First-principles data

## gaseous W(CO)4(PMe3)⁻, doublet, anion of: tetracarbonyl(trimethylphosphine)tungsten
ωB97X-D3(BJ) results
largest C-W-P angle: 177 degrees